Calculated properties

With rev-vdW-DF2, we obtain for GeSSe (Pm, monoclinic) an average DOS within approximately ±0.4 eV of the Fermi level of 0.248 states/eV per atom.
Calculations on Cd2SiGeP3Sb (P1, triclinic) with PBEsol+D3(BJ) (remark: doubtful: it includes the strain energy of another functional's geometry) yield an E_f of 0.01 eV per atom.
With vdW-DF2, we obtain for CaLaFe4Si4 (P4/mmm, tetragonal) an average DOS within approximately ±0.2 eV of the Fermi level of 0.729 states/eV per atom.
With HSE06 hybrid DFT, we obtain for Pb3SnSeTe2S (Pmm2) (+1.6% biaxial strain in the (001) plane) a theoretical Eg of 0.49 eV.
With r2SCAN meta-GGA, we obtain for Ba2SnBi5 (I4mm, tetragonal) an average DOS within approximately ±0.2 eV of the Fermi level of 0.430 states/eV per atom, a GH of 14.27 GPa, a Hill-averaged Young's modulus of 37.68 GPa, an elastic tensor component C11 of 62.24 GPa, an elastic tensor component C12 of 26.32 GPa and an elastic tensor component C13 of 25.49 GPa.
Calculations on alpha-vanadia with vdW-DF-cx (remark: doubtful: it includes the strain energy of another functional's geometry) yield an E_f of -2.55 eV per atom. When V2O5 (Pmmn) is measured, the formation enthalpy is -373 kcal/mol (298 K).
With HSE06 hybrid DFT, we obtain for Ca3Mg6BiSb2As3 (P31m, trigonal) a mass per unit volume of 4.005 g cm⁻³, a nearest-neighbor distance averaged over all atoms of 2.807 Å, a lattice parameter a of 7.828 Å, a cell parameter along the c axis of 7.371 Å and a ⟨d⟩ from the Bi site to its 7 NNs of 3.027 Å.
With GFN1-xTB (tight binding), we obtain for AlB3P4 (R3m, rhombohedral) a cell volume per atom of 14.2 Å³ per atom.
Calculations on Cu7Ag (P-6m2, hexagonal) (-0.75% (10-10) biaxial strain) with TASK yield an average DOS within approximately ±0.2 eV of the Fermi level of 0.301 states/eV per atom.
Calculations on La2STeH2 (P-3m1, trigonal) with r2SCAN meta-GGA yield a cell volume per atom of 20.4 Å³ per atom.
Calculations on C16H11N3 (P-1, triclinic) (under 2 GPa pressure) with mTASK yield a theoretical minimum direct band gap of 2.264 eV.
With HSE06 hybrid DFT, we obtain for ZnSb2 (P-3m1, trigonal) (cell parameters taken from CdSb2) an average DOS within approximately ±0.2 eV of the Fermi level of 0.346 states/eV per atom and an average Fermi velocity of 9.398 10⁵ m/s.
Calculations on Sc2CoSn (P4/mmm, tetragonal) with r2SCAN meta-GGA (remark: doubtful: it relaxed to a cell whose proportions differ from the given one's by over 8%; without LO-TO splitting) yield a highest phonon wavenumber at q = 0 (without LO–TO splitting) of 269 1/cm.
With evGW0@r²SCAN, we obtain for GeCl3 (R-3, rhombohedral) (under 1 GPa pressure) (remark: doubtful: the result may owe much to the strain of another method's geometry) a R at 589 nm of 6.865 %, a n at 589 nm of 1.710, a n at 193 nm of 2.017 and an optical constant k at λ = 193 nm of 0.000.
Calculations on Ba2MnP2O8 (C2/m) (+1.6% biaxial strain in the (001) plane) with HISS yield a highest spin moment of any atom of 4.397 Bohr magnetons, a strain energy of 3.841 meV/atom and a ⟨σ∥⟩ (tension positive) of 2.278 GPa.
Calculations on KMoOsO6 (P-31c, trigonal) with CHGNet 0.3.0 (machine-learned potential) yield a Γ-point frequency of the computational cell's topmost phonon branch of 580.2 1/cm and a relative energy vs. P312 ordering of -0.044 meV/atom.